We ran r2SCAN molecular dynamics on the recoil ejection of AlBr from the surface of initially bare Al(111), then modified (added Br: 4.8 per nm²) (kick along the outward normal to the group AlBr as a whole with ligands that it shared with its neighbours, which has 7 Al-Al and 1 Br-Al bonds to the surface and whose Al lies 3.38 Å below the highest atom, 0.83 nm² cell at 0 K, one trajectory after a recoil of 3.276 eV) and found that its largest displacement in the slab (as the AlBr comes clear) is 0.30 Å.
We ran r2SCAN molecular dynamics on the recoil ejection of SiH from the surface of Si<sub>0.5</sub>Ge<sub>0.5</sub> (100) (2×1) dimer-reconstructed surface, one H per dimer atom, with 0.8 extra O/nm² (kick along the outward normal to the group SiH as a whole, which has 1 Si-Si, 1 Si-Ge and 1 Si-O bonds to the surface and whose Si lies 1.38 Å below the highest atom, 1.22 nm² cell at 0 K, one trajectory after a recoil of 11.85 eV) and found that its largest displacement in the slab (as the SiH comes clear) is 0.98 Å.
We ran r2SCAN molecular dynamics on the recoil ejection of SF2 from the surface of fluorine-modified monolayer MoS<sub>2</sub> with 1.4 F per nm² (kick along the outward normal to the group SF2 as a whole, which has 3 S-Mo bonds to the surface and whose S lies 1.35 Å below the highest atom, 1.40 nm² cell at 0 K, one trajectory after a recoil of 2.554 eV) (remark: may be off, as the trajectory didn't conserve energy well) and found that its largest displacement in the slab (as the SF2 comes clear) is 0.25 Å.